Ca2MgNi16 (R3m) by r²SCAN → nearest neighbours (Ni–Ni) 2.35 Å, nearest neighbours (Mg–Ni) 2.39 Å, nearest neighbours (Ca–Ni) 2.89 Å